Simulation summary

free-standing HfO2 slab (parent phase: monoclinic P21/c, orientation: (010), cation layers: 6), 2×1 in-plane supercell, unpassivated by r²SCAN+rVV10 (remark: not checked against measurements) -> surface stress along the 10.17 Å cell edge (tensile positive) 0.90 N/m, τ⊥ (surface stress normal to the 10.17 Å cell edge, tension positive) 5.22 N/m, absolute in-plane shear surface stress parallel to the 10.17 Å cell edge 0.34 N/m
amorphous In-Ga oxide (In:Ga = 1:1), In atom (bonded to 5 O at 2.10 to 2.15 Å), defect-free, quenched sample 2 by r2SCAN meta-GGA (remark: such values missed their lab check, which had only other elements; a learned potential made the glass) -> ¹¹⁵In quadrupole coupling C_Q (eQV_zz/h) -154 MHz, electric-field-gradient (EFG) asymmetry η 0.05
reduced-density amorphous InGaZnO4 (ρ = 4.75 g cm⁻³), Zn atom (bonded to 4 O at 1.88 to 2.03 Å), non-defective cell, melt-quench realization 6 by HSE06 on r²SCAN geometries (remark: such values missed their lab check; a learned potential made the glass; the sign means little, as η is near 1) -> ⁶⁷Zn NQCC (C_Q) -17.7 MHz
non-crystalline SiO2 with 4.1 surface OH groups per square nanometer, trimethylaluminium adsorbed on a full inhibitor layer of (dimethylamino)trimethylsilane (bound by SiMe3(NMe2) + H* → SiC3H9* + C2H7N; 2.8 per nm²), less one molecule per cell,, 1.45 nm² slab cell, gas phase at 10 Pa by transition-state theory on rev-vdW-DF2//r²SCAN+rVV10 (remark: not checked against measurements; one patch of a glass that a learned potential made; the slab has a lower form; with estimated vibrations) -> log₁₀ of the equilibrium fractional surface coverage of the undissociated molecule at 250 °C, reactions excluded -7.7
reaction RhF6(g) + B2H6(g) → Rh(s) + 2 BF3(g) + 3 H2(g) by ωB97M(2) with measured sublimation enthalpies (remark: the same calculation in ωB97M-V missed its lab check) -> enthalpy of reaction at 298 K -16.41 eV
gaseous Mo(CO)6, name: hexacarbonylmolybdenum by ωB97M-V//ωB97X-D3(BJ) -> energy of the relaxed cation relative to the cation at the neutral geometry -0.36 eV
gas-phase ion-pair formation e⁻ + Mo(CO)(PMe3) → Mo(PMe3)⁻ + CO⁺ + e⁻ by PBE0-D3(BJ)//ωB97X-D3(BJ) (remark: not checked against measurements) -> thermodynamic threshold energy at 0 K 15.69 eV
zincblende GeSi, point defect Sn_Si, ordered structure, neutral charge state, defect concentration 1×10²⁰ cm⁻³ by PBEsol (partly with r²SCAN force constants) + T-matrix and Boltzmann transport (remark: the same calculation in r2SCAN missed its lab check; the real, disordered material conducts heat much less well) -> average phonon-defect scattering rate at 0.5 THz due to force-constant changes only 0.0015 ns⁻¹, average phonon-defect scattering rate at 1 THz due to force-constant changes only 0.027 ns⁻¹, average phonon-defect scattering rate at 1.5 THz due to force-constant changes only 0.20 ns⁻¹, average phonon-defect scattering rate at 2 THz due to force-constant changes only 2.8 ns⁻¹, average phonon-defect scattering rate at 3 THz due to force-constant changes only 31 ns⁻¹, average phonon-defect scattering rate at 4 THz due to force-constant changes only 18 ns⁻¹
electron-impact ion-pair formation from gas-phase NHBr2 giving NBr2⁺ and H⁻ by ωB97M-V//ωB97X-D3(BJ) (remark: not checked against measurements) -> thermodynamic threshold energy at 0 K 12.36 eV
TiN(111), with a full layer of O in the places of the next N, and H on one O in three, reaction O-H* + Mo(cht)(CO)3 → O-Mo(CO)3(cht·H)* (Mo(cht)(CO)3 = tricarbonyl(cycloheptatriene)molybdenum), 0.93 nm² cell, gas at 10 Pa by transition-state theory on optB88-vdW//r²SCAN+rVV10 (remark: r2SCAN+rVV10 missed its lab check on sticking probabilities; a higher saddle may lie on the way; a lower path may exist; a structure isn't fully relaxed; crowded by its periodic images; the product can fall back, so it assumes a further step that takes 1 s; with estimated vibrations) -> log₁₀ of the net reaction rate per surface site (s⁻¹) at 150 °C, side reactions ignored -4.5, log₁₀ of the net reaction rate per surface site (s⁻¹) at 250 °C, side reactions ignored -6.3, log₁₀ of the net reaction rate per surface site (s⁻¹) at 350 °C, side reactions ignored -7.6, log₁₀ of the net reaction rate per surface site (s⁻¹) at 450 °C, side reactions ignored -8.5
W (110), bare, reaction HfCp(NMe2)3 → C11H22HfN3* + H* (by C-H scission; HfCp(NMe2)3 = (cyclopentadienyl)tris(dimethylamido)hafnium) at a full inhibitor layer of aniline (bound by aniline → C6H6N* + ½ H2; 2.0 per nm²), 1.48 nm² slab cell, gas phase at 10 Pa by transition-state theory on r²SCAN+rVV10 (remark: not checked against measurements; with estimated vibrations) -> log10(k_−1/s⁻¹) for the reverse step at 250 °C 5.7, log10 of the fraction of impinging molecules that react at 250 °C -5.3
oxygen vacancy complexed with nitrogen in the vicinity of the interface of amorphous Al2O3 with bixbyite-type In2O3(001), at a depth of 0.1 Å in amorphous Al2O3 from interface 1 by HSE06 hybrid DFT (remark: one site in one model; one charge is only metastable; includes a wider rearrangement of the stack; this method missed its lab check) -> +2/+1 transition level above the VBM of bixbyite In2O3 2.88 eV